With DFT (r2SCAN), we obtain for monoclinic Li2Nb3O3 in Cm, monoclinic a ΔHf of -1.93 eV atom⁻¹.